Simulation summary

W₂C (P3̄1m, no. 162), hydrogen interstitial migration, tunnelling ignored, orientation not specified / r2SCAN + harmonic transition-state theory (remark: not checked against measurements; most of the impurity would be trapped at vacancies, so a measured diffusivity would be lower; reaching this path from the most stable site may cost more) / ratio of deuterium's diffusivity to hydrogen's (100 °C) 1.56 / ratio of deuterium's diffusivity to hydrogen's (400 °C) 0.97 / ratio of deuterium's diffusivity to hydrogen's (800 °C) 0.81
RuSi (Pm3̄m, no. 221), hydrogen interstitial migration, tunneling neglected / r2SCAN + harmonic transition-state theory (remark: not checked against measurements; rough, as the barrier is comparable to kT; most of the impurity would be trapped at vacancies, so a measured diffusivity would be lower) / ratio of deuterium's diffusivity to hydrogen's (100 °C) 0.54 / ratio of deuterium's diffusivity to hydrogen's (400 °C) 0.65 / ratio of deuterium's diffusivity to hydrogen's (800 °C) 0.69